subsurface fluorine occupying an interstitial position in W(110), the most weakly bound atom of an adsorbed layer of 10.5 F atoms/nm² (6 per cell), with the others left on the surface, most stable site up to 2.15 Å deep by r²SCAN+rVV10 on rescaled rev-vdW-DF2 geometries (remark: the same calculation in rev-vdW-DF2 missed its lab check on pure metals) => energy relative to F on the surface 5.27 eV
F in a subsurface interstitial site below the mixed Ru–Si terminated (110) face of RuSi in the CsCl structure, the most weakly bound atom of an adsorbed layer of 9.6 F atoms/nm² (7 per cell), with the others left on the surface, most stable site 2.15 to 4.3 Å deep by rev-vdW-DF2 (remark: this method missed its lab check on pure metals; reference state: metastable, as a structure with another adatom moved lies lower) => energy relative to F on the surface 3.55 eV
subsurface fluorine occupying an interstitial position in Cu(100), the most weakly bound atom of an adsorbed layer of 10.2 F atoms/nm² (6 per cell), with the others left on the surface, most stable site 2.15 to 4.3 Å deep by BEEF-vdW on rescaled rev-vdW-DF2 geometries (remark: the same calculation in rev-vdW-DF2 missed its lab check on pure metals; a host atom moved far off its site; metastable, as a structure with a displaced host atom lies lower) => energy relative to F on the surface 2.21 eV
subsurface interstitial F under the Si/Ti-terminated Ti5Si3(0001) surface, the most weakly bound atom of an adsorbed layer of 10.4 F atoms/nm² (5 per cell), with the others left on the surface, most stable site up to 2.15 Å deep by rev-vdW-DF2 (remark: this method missed its lab check on pure metals; reference state: metastable, as a structure with one of the layer's atoms under the surface lies lower) => energy relative to F on the surface -1.32 eV
interstitial F atom beneath the tetragonal MoSi2(112) surface with Si termination, the most weakly bound atom of an adsorbed layer of 9.7 F atoms/nm² (8 per cell), with the others left on the surface, most stable site up to 2.15 Å deep by r²SCAN+rVV10 on rescaled rev-vdW-DF2 geometries (remark: the same calculation in rev-vdW-DF2 missed its lab check on pure metals) => energy relative to F on the surface 5.63 eV
interstitial F atom beneath the tetragonal WSi2(112) surface with Si termination, the most weakly bound atom of an adsorbed layer of 9.7 F atoms/nm² (8 per cell), with the others left on the surface, most stable site 2.15 to 4.3 Å deep by RPBE on rescaled rev-vdW-DF2 geometries (remark: the same calculation in rev-vdW-DF2 missed its lab check on pure metals; metastable, as a structure with a displaced host atom lies lower; reference state: metastable, as a structure with another adatom moved lies lower) => energy relative to F on the surface 5.03 eV
F absorbed interstitially beneath the N-terminated (10-11) surface of ε-phase TaN, the most weakly bound atom of an adsorbed layer of 4.8 F atoms/nm² (4 per cell), with the others left on the surface, most stable site up to 2.15 Å deep by r²SCAN+rVV10 on rescaled rev-vdW-DF2 geometries (remark: the same calculation in rev-vdW-DF2 missed its lab check on pure metals; metastable, as a structure with a displaced host atom lies lower) => energy relative to F on the surface 3.74 eV
F at a subsurface interstitial site of the Si-terminated C49-TiSi2(021) surface, axes a < c < b, the most weakly bound atom of an adsorbed layer of 9.8 F atoms/nm² (8 per cell), with the others left on the surface, most stable site 2.37 to 4.73 Å deep by r²SCAN+rVV10 on rescaled rev-vdW-DF2 geometries (remark: the same calculation in rev-vdW-DF2 missed its lab check on pure metals; the real surface would probably be partly covered by its own adatoms) => energy relative to F on the surface 3.66 eV
interstitial F atom beneath the ZrSi2(021) surface with Si termination, axes c < a < b, the most weakly bound atom of an adsorbed layer of 4.9 F atoms/nm² (3 per cell), with the others left on the surface, most stable site 2.58 to 5.16 Å deep by RPBE on rescaled rev-vdW-DF2 geometries (remark: the same calculation in rev-vdW-DF2 missed its lab check on pure metals) => energy relative to F on the surface 2.98 eV